{"formula": "Ca3Mg2In3", "sg": "Immm", "case": "(010) surface, 9.8 Å film", "xc": "r2SCAN+D3(BJ)-ATM", "computed band-gap energy [eV]": 0.00}
{"formula": "La6InSn2", "sg": "P-62m", "case": "(10-10) surface, 22.6 Å film", "xc": "HSE", "computed band-gap energy [eV]": 0.00}
{"formula": "TaV₂N(010) slab", "sg": "C2/m", "case": "thickness t = 8.7 Å", "xc": "LDA", "computed band-gap energy [eV]": 0.00}
{"formula": "Ba3Sc2Bi4", "sg": "C2/m", "xc": "HSE", "computed band-gap energy [eV]": 0.78}
{"formula": "CsPb₂F₅(100) slab", "sg": "I4/mmm", "case": "thickness t = 9.4 Å", "xc": "HSEsol", "remark": "doubtful: the cells may differ in a second way, such as a distortion that only some of them made, so their differences needn't come from the stated change", "computed band-gap energy [eV]": 5.41}
{"formula": "ZrSnSe4", "case": "sheet", "xc": "HSEsol", "computed band-gap energy [eV]": 0.34}
{"formula": "IrCu₃Al₆(112̄0) slab", "sg": "P3m1", "case": "thickness t = 8.3 Å", "xc": "LDA", "computed band-gap energy [eV]": 0.00}
{"formula": "ordered Hf₀.₂Zr₀.₈C(110) slab", "sg": "I4/mmm", "case": "thickness t = 7.0 Å", "xc": "HISS", "computed band-gap energy [eV]": 0.00}
{"formula": "Cs₂TaBr₆(110) slab", "sg": "Fm3̄m", "case": "thickness t = 11.3 Å", "xc": "HSE", "computed band-gap energy [eV]": 0.00}
{"formula": "TaSn₂Se₆", "sg": "C2/m", "xc": "rVV10", "computed band-gap energy [eV]": 0.00}
{"formula": "Zn4Hf3SnO12", "sg": "P-1", "xc": "DSH", "computed band-gap energy [eV]": 5.15}
{"formula": "LaIrRhAs2", "sg": "P4/nmm", "case": "(100) surface, 4.3 Å film", "xc": "GGA-PBEsol", "computed band-gap energy [eV]": 0.00}
{"formula": "Rh2Co5Ni", "sg": "R3m", "case": "(11-20) surface, 3.8 Å film", "xc": "r²SCAN", "computed band-gap energy [eV]": 0.00}
{"formula": "Sc₅Ga₂N₇(001) slab", "sg": "C2/m", "case": "thickness t = 13.7 Å", "xc": "r2SCAN+SOC", "computed band-gap energy [eV]": 1.47}
{"formula": "SrMgPt2Sn", "sg": "I-4m2", "xc": "HSE", "computed band-gap energy [eV]": 0.00}
{"formula": "TlCdCrCl6", "sg": "P312", "xc": "r²SCAN", "computed band-gap energy [eV]": 2.47}